Calculated properties

TiWAlSn3 (Cc) by PBEsol -> mean distance from Sn to its 15 nearest neighbours 3.255 Å, mean distance from Al to its 15 nearest neighbours 3.251 Å